DFT results

[r2SCAN+rVV10] a vacancy of Al paired with O in place of N at the 180° domain wall on (10-10) in wurtzite AlN, the zigzag inversion boundary IDB*, charge -2, defect at (0.333, 0.667, 0) and (-0.333, 0.333, 0) of the non-polar parent's cell, one defect per 93 Å² of wall: shortest bond of O (at its best place at the wall) = 1.80 Å, Bader charge of O (at its best place at the wall) = -1.76 e, shortest bond of O (in its preferred domain) = 1.80 Å, Bader charge of O (in its preferred domain) = -1.75 e